compound & symmetry & theory & result \\
\hline
Ni5Hf & F-43m, no. 216 & r2SCAN & ρ 10.82 g/cc; energy relative to competing phases 17 meV/atom; crystal binding energy relative to isolated atoms 5.25 eV per atom; D(EF) 0.71 per eV per atom \\
CrNaF3 & C2/c, no. 15 & r2SCAN+U & ρ 3.35 g/cc; energy relative to competing phases 81 meV/atom \\